Computed values

Crystal, Space group, System, Theory, Remark, Result
V2WBr12, P-31m, -, r2SCAN+U+rVV10, the magnetic order is undecided, magnetic moment per atom 0.27 Bohr magnetons per atom
Cs3ZnCl5, I4/mcm, -, DFT-HSE06, -, computed smallest valence-to-conduction band separation at the same k-point 5.88 eV
KBS2O8, P1, -, DFT-r2SCAN, -, volume 13.2 Å³ per atom
YZnGaO4, R3m, -, DFT-HSE06, -, volume 12.3 Å³ per atom
Fe2OCl4, P21/m, -, DFT-r2SCAN, -, maximum local magnetic moment 3.77 μB; saturation magnetisation μ_0M_s 0.00 T; ferromagnetic stabilization energy relative to the lowest competing magnetic order -62 meV per magnetic atom
Mg2Ru5Sn3, C2/m, compare: mixture, RPBE, -, volume V from the Hammer–Hansen–Nørskov functional (RPBE) 16.50 Å³ per atom; energy of formation E_f at the RPBE level -0.085 eV atom⁻¹
NbMoN, P4/nmm, -, DFT-PBE, -, enthalpy of formation -0.77 eV atom⁻¹
As2O2Cl6, C2/m, -, r2SCAN+rVV10, -, enthalpy of formation -0.82 eV atom⁻¹
VBN2, C2/m, -, DFT-r2SCAN, -, shear modulus G 53 GPa; Young's modulus (Y) 141 GPa
Li2Cu3GaSi2, Amm2, -, DFT-r2SCAN, -, enthalpy of formation -0.11 eV atom⁻¹
Rh2O3, R-3m, -, DD-r2SCANH with spin-orbit coupling, -, DD-r2SCANH minimum direct gap minus fundamental gap 0.64 eV
Pb2IClF2, P4mm, -, r2SCANh, -, computed smallest valence-to-conduction band separation at the same k-point 3.61 eV; mass density 7.19 g/cc; formation energy with respect to competing phases 14 meV/atom